Computed values

Calculations on substitutional Sn on the Rh site at the Σ3 (112)[1-10] symmetric tilt grain boundary of CsCl-type RhAl (substituted for Rh where the boundary is most open, one solute atom per 0.87 nm² of grain boundary) with DFT (r2SCAN) (remark: not checked against measurements) yield an E_seg relative to a substitutional site in bulk RhAl (negative if bound) of -1.35 eV.